{"compound": "Mo(110) (clean surface)", "system": "surface Mo atom (bonded to 10 Mo, and to Ti of the adsorbate; 0.1 Å below the adsorbate-free surface's top heavy atom) beside intact adsorbed TiF4, adsorbate coverage of 0.89 per nm²", "method": "r2SCAN ΔSCF on r2SCAN+rVV10 geometries", "remark": "its lab check passed, but had no case like this", "core-level Mo 3d5/2 binding energy (from the Fermi level, calibrated to one measured line) [eV]": 227.42, "core-level Mo 3d5/2 binding-energy shift (relative to the substrate's own line) [eV]": -0.48, "initial-state part of the Mo 3d5/2 shift (relative to the substrate's own line) [eV]": -0.45, "final-state (screening) part of the Mo 3d5/2 shift (relative to the substrate's own line) [eV]": -0.03}